First-principles data

Task: estimate the r²SCAN result for YSc2InN4 in Pmm2 (+2% biaxial strain in the (001) plane, other dimensions held).
Answer: harmonic mean of the directional hole effective masses 0.391 m0, E<sub>strained</sub> − E<sub>unstrained</sub> 13.60 meV/atom and mean in-plane stress σ<sub>∥</sub> (positive = tensile) 8.635 GPa

Task: estimate the GFN1-xTB (tight binding) result for ordered Ge<sub>0.375</sub>Si<sub>0.625</sub> in Cm (ε_[100] = -0.75%, uniaxial) (remark: doubtful: the gap is so narrow that the bands may be inverted).
Answer: harmonic mean of the directional hole effective masses 0.191 m0

Q: What does GGA-PBEsol give for nickel oxide (NiO) in R-3m?
A: The lattice parameter a is 2.923 angstrom, the c-axis length is 7.089 angstrom, the volumetric mass density is 7.094 g/cc and the mean nearest-neighbour distance is 2.060 angstrom.
Experiment gives it a = 4.18 Å (NaCl type, rhombohedrally distorted) and a density of 6.79 g/cm³ (trigonal, 296 K, X-ray density).

Q: What does PBE+U give for InCu3O2 in R-3m?
A: The density of states within about 0.2 eV of the Fermi energy is 0.069 states/eV per atom.